Calculated properties

Sr$_2$CoZnO$_2$Te$_2$ in P3m1 by mBEEF => calculated band-gap energy 0.18 eV
TaNbW$_2$Co$_8$ in P3m1 by vdW-DF-cx (remark: doubtful: it includes the strain energy of another functional's geometry) => enthalpy of formation -0.14 eV per atom